r2SCAN with HSE06 band edges gives a substitutional magnesium impurity at the gallium site in AgGa3As2Se2 (P-4m2) (Wyckoff position 2f (0.5, 0.5, 0.26), growth conditions most favorable for the defect) a formation energy with the Fermi level at midgap of 0.80 eV.

r2SCAN gives a self-trapped hole (STH) in barium tetragermanate (P321) an E_trap of 0.97 eV, an energy level above the valence band maximum of 2.42 eV and an energy cost of the lattice distortion of 1.45 eV.

r2SCAN predicts that the (100) surface of Sr6NbO8 (Fm-3m) (ending in O over Sr4O2 and, on the other side, ending in Sr2NbO4 over O) has an average surface energy of 0.53 J/m² and a mean tensile surface stress τ (in-plane average) of 1.1 N/m.

r2SCAN with HSE06 band edges predicts that Ni on Sn's site in Tb3CuSnS7 (P63) (remark: further charges may be stable) has a PL band width W(300 K) for electron capture by the -1 state of 0.35 eV.

r2SCAN gives a dilute Ir solute in Cr2GaC (P63/mmc) (remark: it replaces Ga) an E_sol at the solubility limit of 0.67 eV, a solute relaxation volume of -0.1 Å³ per solute atom and an impurity magnetic moment of 0.4 μB.

HSE06 predicts that a (110) slab of stannite Cu2HgSiTe4 (I-42m) (terminated by a half-occupied layer of Cu, with Te beneath, from the bulk band edges) has an ionisation energy of 5.37 eV.

HSE06 gives a tellurium-on-oxygen antisite in LaAgOTe (P4/nmm) (remark: further charges may be stable) a donor level (0/+) above Ev of 0.17 eV, a donor level (0/+) below Ec of 2.23 eV, a transition level (2−/0) above Ev of 2.06 eV and a transition level (2−/0) below Ec of 0.33 eV.

r2SCAN+rVV10 gives a (210) slab of ordered Ga0.75Al0.25Sb (P-43m) (terminated by a half-occupied layer of Ga, with a half-occupied layer of Sb, Ga (out of GaAl) and 2 Sb beneath, from the bulk band edges) an ionisation energy of 4.48 eV.